Computed values

Q: What does r2SCAN give for Ti3BO (Cmcm)?
A: The atomic volume is 11 Å³/atom.

Q: What does r2SCAN+rVV10 give for C13H16Cl2N4O4S (P-1)?
A: The n(C 2p) per atom summed over filled states is 2.7, the centre of gravity of the occupied C 2p states with respect to the top of the valence band is -5.29 eV, the n(H 1s) per atom summed over filled states is 0.7, the centre of gravity of the occupied H 1s states with respect to the top of the valence band is -5.40 eV, the n(O 2p) per atom summed over filled states is 4.6 and the centre of gravity of the occupied O 2p states with respect to the top of the valence band is -3.78 eV.

Q: What does r2SCAN give for Nb5TiSb2 (P-4m2)?
A: The resistivity–mean free path product along the worst axis is 17.9 ×10⁻¹⁶ Ω m².

Q: What does r2SCAN+U give for NiCu2Rb3Cl9 (P-3m1)?
A: The average atomic basin volume of rubidium from Bader analysis is 25.4 Å^3, the average atomic basin volume of copper from Bader analysis is 10.7 Å^3, the average atomic basin volume of nickel from Bader analysis is 10.2 Å^3 and the average atomic basin volume of chlorine from Bader analysis is 26.4 Å^3.

Q: What does r2SCAN give for Rh5Ca2SiB2 (P4/mbm)?
A: The main component Vzz of the EFG tensor at Ca is 5.08 ×10²¹ V/m², the Ca-site field-gradient asymmetry parameter is 0.59, the Ca quadrupolar coupling constant CQ (absolute value) is 5.01 MHz, the frequency of the uppermost Ca NQR line is 1.03 MHz, the main component Vzz of the EFG tensor at Si is 4.31 ×10²¹ V/m² and the Si-site field-gradient asymmetry parameter is 0.00.

Task: estimate the r2SCAN result for Y4MgRu2Cu (R-3m).
Answer: average net Bader charge per Y atom 1.42 e, average net Bader charge per Mg atom 1.08 e, average net Bader charge per Ru atom -2.78 e and average net Bader charge per Cu atom -1.20 e

Task: estimate the r2SCAN result for Cu3Fe (P4/mmm).
Answer: volume-normalized absorption cross section of a small nanosphere in water (400–700 nm) 19 μm²/μm³ and volume-normalized absorption cross section of a small nanosphere in water (700–1350 nm) 3.8 μm²/μm³

Task: estimate the r2SCAN+rVV10 result for Ba2SbO2SBr (P2_1/m).
Answer: E_hull 11 meV atom⁻¹, cohesion energy 4.80 eV per atom, density 4.99 g cm⁻³ and E_form (SOC) -2.296 eV per atom

Task: estimate the HSE06 result for PaCsN2 (R-3m).
Answer: theoretical lowest direct bandgap 2.39 eV, theoretical band gap with SOC 2.00 eV and theoretical direct band gap with SOC 2.00 eV

Q: What does r2SCAN give for GaAg2CaF8 (P2/m)?
A: The main component Vzz of the EFG tensor at Ga is -2.47 ×10²¹ V/m², the Ga-site field-gradient asymmetry parameter is 0.58, the Ga quadrupolar coupling constant CQ (absolute value) is 10.2 MHz and the frequency of the uppermost Ga NQR line is 5.39 MHz.

Q: What does r2SCAN give for Al3AuMg2 (P6_3/mmc)?
A: The plasma frequency is 5.10 eV, the √⟨v_F²⟩ is 8.66 ×10⁵ m/s, the ρλ is 17.5 ×10⁻¹⁶ Ω m², the lowest free-carrier plasma energy is 3.87 eV, the Drude plasma energy (maximum over directions) is 5.61 eV and the figure of merit ρλ along the optimal transport axis is 14.7 ×10⁻¹⁶ Ω m².

Task: estimate the r2SCAN shifted to the HSE06 gap result for IrSbAs (P2_1/c).
Answer: theoretical offset of the absorption onset above the band gap 0.20 eV, direct absorption onset at α = 10 μm⁻¹ 1.79 eV, α_dir(589 nm) 27 per μm and theoretical maximum power conversion efficiency of a 0.5 μm thick solar cell from direct absorption 27.6 %